Computed values

compound & case & functional & remark & result \\
\hline
a 4-atom Mo cluster on Pt(111) & lowest heaped or upright form & r2SCAN+rVV10 & the program warned about an electronic state & shortest Mo-Mo internuclear distance in the cluster 2.44 Å; d_min(Pt_surf) 2.60 Å; cluster net charge from Bader analysis 1.91 e; m_s of the cluster (Hirshfeld, net) 0.0 μB; adhesion energy relative to the free cluster frozen in its supported geometry (positive = bound) 12.23 eV \\
Mo_6 adsorbed on pristine CoSi2(111) with an outermost Si-Co-Si trilayer & most stable three-dimensional or standing geometry & r2SCAN+rVV10 & - & shortest Mo-Mo internuclear distance in the cluster 2.34 Å; d_min(Si_surf) 2.38 Å; cluster net charge from Bader analysis 1.64 e; m_s of the cluster (Hirshfeld, net) 0.8 μB; adhesion energy relative to the free cluster frozen in its supported geometry (positive = bound) 20.16 eV \\
supported Mo_6 cluster on θ-TaN(0001) terminated by a complete NH layer at the next N positions & most stable three-dimensional or standing geometry & GGA-PBEsol & an idealized termination & shortest Mo-Mo internuclear distance in the cluster 2.28 Å; d_min(N_surf) 2.03 Å; cluster net charge from Bader analysis 1.96 e; m_s of the cluster (Hirshfeld, net) 0.0 μB; adhesion energy relative to the free cluster frozen in its supported geometry (positive = bound) 6.58 eV \\
a 3-atom Mo cluster on monolayer h-BN & lowest heaped or upright form & r2SCAN+rVV10 & - & shortest Mo-Mo internuclear distance in the cluster 2.06 Å; d_min(B_surf) 2.41 Å; cluster net charge from Bader analysis 0.25 e; m_s of the cluster (Hirshfeld, net) 1.7 μB; adhesion energy relative to the free cluster frozen in its supported geometry (positive = bound) 1.18 eV \\
Mo(110)-supported Mo4 cluster & lowest in energy among the flat-lying isomers & r2SCAN+rVV10 & - & shortest Mo-Mo internuclear distance in the cluster 2.55 Å; d_min(Mo_surf) 2.52 Å; cluster net charge from Bader analysis -0.29 e; m_s of the cluster (Hirshfeld, net) 0.0 μB; adhesion energy relative to the free cluster frozen in its supported geometry (positive = bound) 14.57 eV \\
Mo_2/TiC(100) (clean surface) & lowest in energy among the flat-lying isomers & r2SCAN+rVV10 & - & shortest Mo-Mo internuclear distance in the cluster 2.11 Å; d_min(C_surf) 1.99 Å; cluster net charge from Bader analysis 0.55 e; m_s of the cluster (Hirshfeld, net) 0.0 μB; adhesion energy relative to the free cluster frozen in its supported geometry (positive = bound) 4.87 eV \\
3-atom Mo nucleus on low-cristobalite SiO2(101) carrying 4.9 Si-H surface species per nm² & lowest in energy among the flat-lying isomers & r2SCAN+rVV10 & - & shortest Mo-Mo internuclear distance in the cluster 2.12 Å; d_min(H_surf) 2.14 Å; cluster net charge from Bader analysis 0.19 e; m_s of the cluster (Hirshfeld, net) 1.9 μB; adhesion energy relative to the free cluster frozen in its supported geometry (positive = bound) 0.92 eV \\
cluster of 5 Mo atoms on Ir(111) & lowest in energy among the flat-lying isomers & r2SCAN+rVV10 & - & shortest Mo-Mo internuclear distance in the cluster 2.37 Å; d_min(Ir_surf) 2.50 Å; cluster net charge from Bader analysis 2.39 e; m_s of the cluster (Hirshfeld, net) 0.0 μB; adhesion energy relative to the free cluster frozen in its supported geometry (positive = bound) 18.19 eV \\
2-atom Mo cluster on TiN(111), with a full layer of O in the places of the next N, and H on one O in three & most stable three-dimensional or standing geometry & r2SCAN+rVV10 & an idealized termination & shortest Mo-Mo internuclear distance in the cluster 1.99 Å; d_min(O_surf) 2.19 Å; cluster net charge from Bader analysis 0.68 e; m_s of the cluster (Hirshfeld, net) 1.2 μB; adhesion energy relative to the free cluster frozen in its supported geometry (positive = bound) 1.54 eV \\
Mo_2 on single-layer WSe2 & lowest in energy among the flat-lying isomers & r2SCAN+rVV10 & - & shortest Mo-Mo internuclear distance in the cluster 2.02 Å; d_min(Se_surf) 2.77 Å; cluster net charge from Bader analysis 0.41 e; m_s of the cluster (Hirshfeld, net) 0.2 μB; adhesion energy relative to the free cluster frozen in its supported geometry (positive = bound) 1.09 eV \\
a 6-atom Mo cluster on bare MgO(100) & lowest flat-lying form & r2SCAN+rVV10 & the program warned about an electronic state; the flat form isn't level & shortest Mo-Mo internuclear distance in the cluster 2.08 Å; d_min(O_surf) 2.14 Å; cluster net charge from Bader analysis -0.33 e; m_s of the cluster (Hirshfeld, net) 1.8 μB; adhesion energy relative to the free cluster frozen in its supported geometry (positive = bound) 5.78 eV \\
a 6-atom Mo cluster on monolayer 1T-PtSe2 & lowest heaped or upright form & r2SCAN+rVV10 & - & shortest Mo-Mo internuclear distance in the cluster 2.43 Å; d_min(Se_surf) 2.43 Å; cluster net charge from Bader analysis 1.78 e; m_s of the cluster (Hirshfeld, net) 0.5 μB; adhesion energy relative to the free cluster frozen in its supported geometry (positive = bound) 7.55 eV \\
3-atom Mo cluster on chlorinated monoclinic HfO2(-111), with 2.3 terminal Cl and 6.9 bridging Cl per nm² & lowest energy found, reactions with the surface allowed & r2SCAN+rVV10 & it reacts with the surface, and a lower structure may well be missing & shortest Mo-Mo internuclear distance in the cluster 2.15 Å; d_min(Cl_surf) 2.31 Å; cluster net charge from Bader analysis 1.93 e; m_s of the cluster (Hirshfeld, net) 0.8 μB; adhesion energy relative to the free cluster frozen in its supported geometry (positive = bound) 4.50 eV \\
Mo_5 on single-layer MoSe2 & most stable three-dimensional or standing geometry & r2SCAN+rVV10 & - & shortest Mo-Mo internuclear distance in the cluster 2.27 Å; d_min(Se_surf) 2.49 Å; cluster net charge from Bader analysis 1.15 e; m_s of the cluster (Hirshfeld, net) 1.8 μB; adhesion energy relative to the free cluster frozen in its supported geometry (positive = bound) 4.42 eV \\
3-atom Mo cluster on the bare, p(2×2)-reconstructed Si(100) surface with buckled dimers & most stable three-dimensional or standing geometry & r2SCAN+rVV10 & may include a change of the surface itself; an atom lies within the surface & shortest Mo-Mo internuclear distance in the cluster 2.19 Å; d_min(Si_surf) 2.48 Å; cluster net charge from Bader analysis 1.17 e; m_s of the cluster (Hirshfeld, net) 0.1 μB; adhesion energy relative to the free cluster frozen in its supported geometry (positive = bound) 9.52 eV \\
Mo_5/RuAl(110) (clean surface) & most stable three-dimensional or standing geometry & GGA-PBEsol & - & shortest Mo-Mo internuclear distance in the cluster 2.43 Å; d_min(Ru_surf) 2.48 Å; cluster net charge from Bader analysis 0.16 e; m_s of the cluster (Hirshfeld, net) 0.0 μB; adhesion energy relative to the free cluster frozen in its supported geometry (positive = bound) 16.14 eV \\
cluster of 5 Mo atoms on the clean W termination of WC(0001) & lowest in energy among the flat-lying isomers & r2SCAN+rVV10 & - & shortest Mo-Mo internuclear distance in the cluster 2.30 Å; d_min(W_surf) 2.56 Å; cluster net charge from Bader analysis -0.40 e; m_s of the cluster (Hirshfeld, net) 0.0 μB; adhesion energy relative to the free cluster frozen in its supported geometry (positive = bound) 16.15 eV \\
Mo_5 on bare β-Mo2N-type tetragonal W2N(001) & most stable three-dimensional or standing geometry & GGA-PBEsol & the surface is metastable, as it has a lower form & shortest Mo-Mo internuclear distance in the cluster 2.37 Å; d_min(N_surf) 2.08 Å; cluster net charge from Bader analysis 0.64 e; m_s of the cluster (Hirshfeld, net) 0.0 μB; adhesion energy relative to the free cluster frozen in its supported geometry (positive = bound) 14.76 eV \\
3-atom Mo cluster on bare NiSi(010), in the setting Pnma, whose b is the shortest axis & lowest energy found, reactions with the surface allowed & r2SCAN+rVV10 & may include a change of the surface itself; it reacts with the surface, and a lower structure may well be missing; the thin slab distorts; the surface is metastable, as it has a lower form & shortest Mo-Mo internuclear distance in the cluster 2.59 Å; d_min(Si_surf) 2.35 Å; cluster net charge from Bader analysis 1.01 e; m_s of the cluster (Hirshfeld, net) 0.7 μB; adhesion energy relative to the free cluster frozen in its supported geometry (positive = bound) 14.30 eV \\
a 6-atom Mo cluster on monolayer MoS2 & lowest heaped or upright form & r2SCAN+rVV10 & - & shortest Mo-Mo internuclear distance in the cluster 2.37 Å; d_min(S_surf) 2.28 Å; cluster net charge from Bader analysis 1.74 e; m_s of the cluster (Hirshfeld, net) 1.5 μB; adhesion energy relative to the free cluster frozen in its supported geometry (positive = bound) 6.77 eV \\
adsorbed molybdenum cluster of 3 atoms on graphene & lowest in energy among the flat-lying isomers & r2SCAN+rVV10 & - & shortest Mo-Mo internuclear distance in the cluster 2.23 Å; d_min(C_surf) 2.23 Å; cluster net charge from Bader analysis 1.09 e; m_s of the cluster (Hirshfeld, net) 1.1 μB; adhesion energy relative to the free cluster frozen in its supported geometry (positive = bound) 2.02 eV \\
Mo_5/NiAl(110) (clean surface) & most stable three-dimensional or standing geometry & r2SCAN+rVV10 & - & shortest Mo-Mo internuclear distance in the cluster 2.38 Å; d_min(Ni_surf) 2.44 Å; cluster net charge from Bader analysis -0.40 e; m_s of the cluster (Hirshfeld, net) 0.0 μB; adhesion energy relative to the free cluster frozen in its supported geometry (positive = bound) 11.09 eV \\
a 6-atom Mo cluster on Ru(0001), with a quarter layer of O in hcp hollows (2×2) & lowest heaped or upright form & r2SCAN+rVV10 & the slab's magnetism may be an artefact; the heaped form may be barely stable, or a saddle & shortest Mo-Mo internuclear distance in the cluster 2.38 Å; d_min(O_surf) 2.08 Å; cluster net charge from Bader analysis 2.28 e; m_s of the cluster (Hirshfeld, net) 0.0 μB; adhesion energy relative to the free cluster frozen in its supported geometry (positive = bound) 12.84 eV \\
3-atom molybdenum nucleus on the clean α-Al2O3(0001) surface & lowest in energy among the flat-lying isomers & r2SCAN+rVV10 & the flat form isn't level & shortest Mo-Mo internuclear distance in the cluster 2.20 Å; d_min(O_surf) 2.19 Å; cluster net charge from Bader analysis 0.54 e; m_s of the cluster (Hirshfeld, net) 0.1 μB; adhesion energy relative to the free cluster frozen in its supported geometry (positive = bound) 5.24 eV \\
a 5-atom Mo cluster on bare rutile TiO2(110) & lowest heaped or upright form & r2SCAN+rVV10 & the program warned about an electronic state; depends on the slab's thickness & shortest Mo-Mo internuclear distance in the cluster 2.44 Å; d_min(O_surf) 2.06 Å; cluster net charge from Bader analysis 2.59 e; m_s of the cluster (Hirshfeld, net) 0.0 μB; adhesion energy relative to the free cluster frozen in its supported geometry (positive = bound) 10.49 eV \\
Mo_5/GaN(10-10) (clean surface) & most stable three-dimensional or standing geometry & r2SCAN+rVV10 & - & shortest Mo-Mo internuclear distance in the cluster 2.11 Å; d_min(N_surf) 2.14 Å; cluster net charge from Bader analysis 1.54 e; m_s of the cluster (Hirshfeld, net) 0.8 μB; adhesion energy relative to the free cluster frozen in its supported geometry (positive = bound) 9.23 eV \\
cluster of 6 Mo atoms on Al(111) & lowest in energy among the flat-lying isomers & r2SCAN+rVV10 & - & shortest Mo-Mo internuclear distance in the cluster 2.28 Å; d_min(Al_surf) 2.55 Å; m_s of the cluster (Hirshfeld, net) 1.9 μB; adhesion energy relative to the free cluster frozen in its supported geometry (positive = bound) 12.13 eV \\
a 2-atom Mo cluster on bare InP(110) & lowest form found, including any reaction with the surface & r2SCAN+rVV10 & an atom lies within the surface; it reacts with the surface, and a lower structure may well be missing & shortest Mo-Mo internuclear distance in the cluster 2.24 Å; d_min(P_surf) 2.43 Å; cluster net charge from Bader analysis 1.10 e; m_s of the cluster (Hirshfeld, net) 0.0 μB; adhesion energy relative to the free cluster frozen in its supported geometry (positive = bound) 5.65 eV \\
Mo_3/RuO2(110) (clean surface) & most stable three-dimensional or standing geometry & GGA-PBEsol & the slab's magnetism may be an artefact & shortest Mo-Mo internuclear distance in the cluster 2.27 Å; d_min(O_surf) 1.96 Å; cluster net charge from Bader analysis 2.45 e; m_s of the cluster (Hirshfeld, net) 0.0 μB; adhesion energy relative to the free cluster frozen in its supported geometry (positive = bound) 10.60 eV \\